Relaxed structures from a DFT study of the reaction HCOOH* + Cl* → HCOO* + HCl* on Mo(321) precovered with 7.2 Cl per nm²

They can include metastable forms and reference structures, such as a clean host or a free molecule. Learned potentials proposed many of the starting structures, and made any amorphous part.

A slab (Cl8Mo66), relaxed in rev-vdW-DF2 with the first 30 atoms held:
74
Lattice="9.9571 0 0 -1.9914 11.1768 0 0 0 25" pbc="T T F"
Mo 0 0 6
Mo 7.966 1.863 6
Mo 5.974 3.726 6
Mo 3.983 5.588 6
Mo 1.991 7.451 6
Mo 0 9.314 6
Mo 2.987 0.532 6.841
Mo 0.996 2.395 6.841
Mo 8.961 4.258 6.841
Mo 6.97 6.121 6.841
Mo 4.978 7.983 6.841
Mo 2.987 9.846 6.841
Mo 5.974 1.065 7.683
Mo 3.983 2.927 7.683
Mo 1.991 4.79 7.683
Mo 0 6.653 7.683
Mo 7.966 8.516 7.683
Mo 5.974 10.379 7.683
Mo 8.961 1.597 8.525
Mo 6.97 3.46 8.525
Mo 4.978 5.322 8.525
Mo 2.987 7.185 8.525
Mo 0.996 9.048 8.525
Mo -0.996 10.911 8.525
Mo 3.983 0.266 9.366
Mo 1.991 2.129 9.366
Mo 0 3.992 9.366
Mo 7.966 5.854 9.366
Mo 5.974 7.717 9.366
Mo 3.983 9.58 9.366
Mo 6.976 0.808 10.237
Mo 4.99 2.666 10.235
Mo 3.005 4.53 10.224
Mo 1.015 6.405 10.205
Mo -0.963 8.251 10.187
Mo 6.987 10.123 10.201
Mo 0.055 10.632 11.043
Mo 0.031 1.334 11.059
Mo 7.987 3.158 11.124
Mo 6.015 5.001 11.102
Mo 4.02 6.876 11.052
Mo 2.035 8.772 11.06
Mo 7.005 7.42 11.849
Mo 4.983 0.022 11.925
Mo 3.03 1.879 11.879
Mo 1.022 3.738 11.861
Mo -0.978 5.563 11.873
Mo 4.99 9.326 11.871
Mo 7.979 9.789 12.642
Mo 0.043 7.941 12.722
Mo 7.964 0.416 12.806
Mo 4.002 4.162 12.823
Mo 2.03 6.077 12.784
Mo 5.965 2.254 12.867
Mo 1.026 1.027 13.404
Mo 5.008 6.794 13.439
Mo 3.012 8.586 13.436
Mo 0.933 10.447 13.509
Mo 8.985 2.954 13.613
Mo 6.926 4.86 13.611
Mo -0.206 5.285 14.229
Mo 6.056 8.944 14.23
Mo 1.971 3.499 14.269
Mo 7.986 7.24 14.256
Mo 3.969 10.758 14.435
Mo 3.809 1.495 14.481
Cl 6.998 2.953 15.129
Cl 4.901 5.102 15.147
Cl 9.302 1.003 15.161
Cl 0.026 8.705 15.218
Cl 1.843 5.765 15.442
Cl 5.268 9.662 16.348
Cl 4.975 0.592 16.404
Cl 2.532 2.483 16.389
